MS-PBEl predicts that Rh5Cu [P4/mmm] (remark: doubtful: it includes the strain energy of another functional's geometry) has an E$_{f}$ of 0.0 eV per atom. r2SCAN+SOC predicts that an Ag-for-Pd substitution (AgPd) in MgPd$_{3}$Au$_{3}$ [P6$_{3}$/m, #176] (sublattice concentration 1/12) (remark: doubtful: it includes the strain energy of another functional's geometry) has a ΔE$_{sub}$ of 0.3 eV. hybrid DFT (HSE06) gives a Pb-for-In substitution (PbIn) in InFeB$_{2}$O$_{6}$ [R$\bar{3}$, #148] (sublattice concentration 1/4) (remark: not the ground state) a calculated max. energy gap near E$_{F}$ of 1.049 eV, a calculated gap between the highest occupied and lowest unoccupied levels of 1.049 eV, a net spin magnetization integrated over the cell of 19 Bohr magnetons and a max. atomic spin moment m$_{s}$ of 4.281 Bohr magnetons. DFT (PBEsol) gives CuNi2GeO6 [R3] (remark: doubtful) an average volume per atom of 9 Å^3/atom. DFT (PBEsol) predicts that a (010) slab of RuPSe [P2$_{1}$/c, #14] (8.9 Å thick layer) has a surface formation energy of 1.4 J m-2. MS-PBEl predicts that a neutral Ga-site vacancy (VGa) in RaGaAs [P3m1, #156] (periodic cell with 27 atoms) has a calculated gap between the highest occupied and lowest unoccupied levels of 0.000 eV. rVV10 predicts that a free-standing 2D crystal of PdN$_{2}$O$_{6}$ [P2$_{1}$/c, #14] (2 layers thick) has an E$_{vac}$ − E$_{CBM}$ of 5.7 eV. DFT (LDA) predicts that the (0001) surface of Pd2Sn3 [P63/mmc] (19.5 Å film) has a density of states within about 0.2 eV of the Fermi energy of 0.424 states/eV per atom. DFT (PBEsol) gives Pt substituting for Si in orthorhombic MgSiN2 [Pna21] (1 in 8) a ΔE$_{sub}$ of 8.3 eV. SevenNet-0+D3(BJ) (machine-learned potential) predicts that Na$_{3}$LaCl$_{6}$ [R$\bar{3}$, #148] has an E$_{f}$ of -2.2 eV per atom. DFT (r2SCAN) gives a neutral Co vacancy in CsCoC4O4 [I-4] (40-atom cell) a net spin magnetization integrated over the cell of 1 Bohr magnetons and a max. atomic spin moment m$_{s}$ of 0.039 Bohr magnetons. DFT (r2SCAN) gives the (10-10) surface of Eu2PBr [R-3m] (6.1 Å film) a magnetic moment per atom of 3.5 μ_B/atom.